orthorhombic Ti-Ga-Al compound Ti2GaAl3 (Cmmm) | DFT-r2SCAN | unsigned quadrupole coupling constant (QCC) of Ga 31.2 MHz | highest nuclear quadrupole resonance frequency of gallium 16.1 MHz
KLaTeS (R3m) | r2SCAN+rVV10 | unsigned quadrupole coupling constant (QCC) of S 0.278 MHz | highest nuclear quadrupole resonance frequency of sulfur 0.139 MHz
tetragonal Sr-In-Sn compound SrInSn2 (P4/mmm) | DFT-r2SCAN | unsigned quadrupole coupling constant (QCC) of In 60.8 MHz | highest nuclear quadrupole resonance frequency of indium 10.1 MHz | tin electric field gradient (V_zz) -5.57 ×10²¹ V/m² | EFG asymmetry parameter η at the Sn site 0.00
HfNb2C3 (P-3m1) | DFT-r2SCAN | unsigned quadrupole coupling constant (QCC) of Nb 8.92 MHz | highest nuclear quadrupole resonance frequency of niobium 1.49 MHz
orthorhombic La-Mg-In compound LaMgIn2 (Cmcm) | DFT-r2SCAN | unsigned quadrupole coupling constant (QCC) of Mg 1.15 MHz | highest nuclear quadrupole resonance frequency of magnesium 0.310 MHz | indium electric field gradient (V_zz) 5.48 ×10²¹ V/m² | EFG asymmetry parameter η at the In site 0.43 | unsigned quadrupole coupling constant (QCC) of In 102 MHz | highest nuclear quadrupole resonance frequency of indium 16.8 MHz
tetragonal magnesium cobalt rhodium nitride (MgCoRh2N) (P4/mmm) | DFT-r2SCAN | unsigned quadrupole coupling constant (QCC) of Co 40.3 MHz | highest nuclear quadrupole resonance frequency of cobalt 8.49 MHz | rhodium electric field gradient (V_zz) 4.54 ×10²¹ V/m² | EFG asymmetry parameter η at the Rh site 0.23 | nitrogen electric field gradient (V_zz) -1.87 ×10²¹ V/m² | EFG asymmetry parameter η at the N site 0.28
CsRbSnCl4 (I4mm) | r2SCAN+rVV10 | unsigned quadrupole coupling constant (QCC) of Rb 8.05 MHz | highest nuclear quadrupole resonance frequency of rubidium 4.03 MHz | tin electric field gradient (V_zz) -1.18 ×10²¹ V/m² | EFG asymmetry parameter η at the Sn site 0.00
tetragonal Ca-La-Zn compound CaLa3Zn4 (P4/mmm) | DFT-r2SCAN | unsigned quadrupole coupling constant (QCC) of Zn 0.752 MHz | highest nuclear quadrupole resonance frequency of zinc 0.224 MHz
tetragonal Ti-V-Rh compound Ti4VRh3 (I4/mmm) | DFT-r2SCAN | unsigned quadrupole coupling constant (QCC) of V 1.47 MHz | highest nuclear quadrupole resonance frequency of vanadium 0.314 MHz
hexagonal La4VOSe6 (P63mc) | DFT-r2SCAN | unsigned quadrupole coupling constant (QCC) of O 0.431 MHz | highest nuclear quadrupole resonance frequency of oxygen 0.129 MHz
tetragonal Ba-Ca-La-Cu compound BaCa2LaCu (P4/mmm) | DFT-r2SCAN | unsigned quadrupole coupling constant (QCC) of Ca 4.53 MHz | highest nuclear quadrupole resonance frequency of calcium 0.970 MHz | lanthanum electric field gradient (V_zz) -5.17 ×10²¹ V/m² | EFG asymmetry parameter η at the La site 0.00 | unsigned quadrupole coupling constant (QCC) of La 25.8 MHz | highest nuclear quadrupole resonance frequency of lanthanum 5.52 MHz
rhombohedral sodium lithium lead oxide (Na3LiPb3O8) (R-3m) | DFT-r2SCAN | unsigned quadrupole coupling constant (QCC) of Li 0.067 MHz | highest nuclear quadrupole resonance frequency of lithium 0.033 MHz | lead electric field gradient (V_zz) 30.6 ×10²¹ V/m² | EFG asymmetry parameter η at the Pb site 0.29
TaNi2Cu (I4/mmm) | DFT-r2SCAN | unsigned quadrupole coupling constant (QCC) of Ni 16.4 MHz | highest nuclear quadrupole resonance frequency of nickel 8.19 MHz | copper electric field gradient (V_zz) 0.50 ×10²¹ V/m² | EFG asymmetry parameter η at the Cu site 0.00 | unsigned quadrupole coupling constant (QCC) of Cu 2.66 MHz | highest nuclear quadrupole resonance frequency of copper 1.33 MHz
monoclinic BaCa(HPO4)2 (P21/c) | DFT-r2SCAN | unsigned quadrupole coupling constant (QCC) of Ca 2.27 MHz | highest nuclear quadrupole resonance frequency of calcium 0.458 MHz
tetragonal CeMgSbN (P4/nmm) | DFT-r2SCAN | unsigned quadrupole coupling constant (QCC) of Sb 93.8 MHz | highest nuclear quadrupole resonance frequency of antimony 28.1 MHz | nitrogen electric field gradient (V_zz) 0.77 ×10²¹ V/m² | EFG asymmetry parameter η at the N site 0.00 | unsigned quadrupole coupling constant (QCC) of N 0.382 MHz | highest nuclear quadrupole resonance frequency of nitrogen 0.287 MHz
triclinic LiCrV(PO4)2F2 (P1) | r2SCAN+U | unsigned quadrupole coupling constant (QCC) of Cr 18.3 MHz | highest nuclear quadrupole resonance frequency of chromium 9.16 MHz | vanadium electric field gradient (V_zz) -3.81 ×10²¹ V/m² | EFG asymmetry parameter η at the V site 0.79 | unsigned quadrupole coupling constant (QCC) of V 4.79 MHz | highest nuclear quadrupole resonance frequency of vanadium 0.958 MHz